According to r²SCAN+rVV10, the ligand transfer Cl* + Zn(CH3)2 → CH3* + ZnCl(CH3), which hands CH3 to a top Mg atom (originally bonded to 5 Cl) on MgCl2(10-14) (1.56 nm² cell) has a C-Mg distance of the newly formed bond in the product of 2.24 Å.